DFT results

r²SCAN predicts that tetragonal Y4As3Se (space group I4/mmm) has an imaginary part of the interband dielectric function at 3 eV of 8.5 and an imaginary part of the interband dielectric function at 5 eV of 8.8.

r²SCAN predicts that tetragonal La2Ni3InSi4 (space group P-4m2) has an imaginary part of the interband dielectric function at 3 eV of 14 and an imaginary part of the interband dielectric function at 5 eV of 13.

r²SCAN predicts that Sc2RhGe (space group P21/m) has an imaginary part of the interband dielectric function at 0.5 eV of 26, an imaginary part of the interband dielectric function at 0.75 eV of 25, an imaginary part of the interband dielectric function at 1 eV of 27, an imaginary part of the interband dielectric function at 1.25 eV of 29, an imaginary part of the interband dielectric function at 1.5 eV of 25 and an imaginary part of the interband dielectric function at 2 eV of 18.

r²SCAN predicts that orthorhombic Ni6Zn5Si (space group Immm) has an imaginary part of the interband dielectric function at 3 eV of 7.6 and an imaginary part of the interband dielectric function at 5 eV of 8.2.

r²SCAN predicts that tetragonal Cu2MnSb (space group P4/mmm) has an imaginary part of the interband dielectric function at 0.5 eV of 76, an imaginary part of the interband dielectric function at 0.75 eV of 61, an imaginary part of the interband dielectric function at 1 eV of 32, an imaginary part of the interband dielectric function at 1.25 eV of 25, an imaginary part of the interband dielectric function at 1.5 eV of 23 and an imaginary part of the interband dielectric function at 2 eV of 24.

r²SCAN predicts that body-centered cubic V has an imaginary part of the interband dielectric function at 0.5 eV of 5.6, an imaginary part of the interband dielectric function at 0.75 eV of 7.3, an imaginary part of the interband dielectric function at 1 eV of 9.0, an imaginary part of the interband dielectric function at 1.25 eV of 8.8, an imaginary part of the interband dielectric function at 1.5 eV of 9.8 and an imaginary part of the interband dielectric function at 2 eV of 20.

r²SCAN+rVV10 gives Ta2NiTeSe4 (space group Cmcm) an imaginary part of the interband dielectric function at 3 eV of 6.5 and an imaginary part of the interband dielectric function at 5 eV of 9.1.

r²SCAN predicts that tetragonal VMn2Rh (space group P4/mmm) has an imaginary part of the interband dielectric function at 3 eV of 23 and an imaginary part of the interband dielectric function at 5 eV of 11.